We ran DFT-r2SCAN on Ru2CaGeSi (space group P4/nmm) and found that its magnetic moment per atom is 0.00 μ_B/atom. When LiSbSe2 (space group Cm) is calculated with DFT-r2SCAN, the magnetic moment per atom is 0.00 μ_B/atom. When In2ZnBr4 (space group P21) is calculated with DFT-PBE, the magnetic moment per atom is 0.00 μ_B/atom. When Cr3(PO4)2 (space group C2) is calculated with r2SCAN+U, the magnetic moment per atom is 0.31 μ_B/atom. We ran DFT-PBE on Zr4GeAsTe4 (space group P2/m) and found that its magnetic moment per atom is 0.00 μ_B/atom. When hafnium molybdate (HfMo2O8) (space group P-3m1) is calculated with DFT-r2SCAN, the magnetic moment per atom is 0.00 μ_B/atom. When ZrCa3NaSe5 (space group P-1) is calculated with r2SCAN+rVV10 (remark: the magnetic order is undecided), the magnetic moment per atom is 0.00 μ_B/atom. We ran r2SCAN+rVV10 on Ag3Cs3C16Cl6 (space group Pm) and found that its magnetic moment per atom is 0.00 μ_B/atom.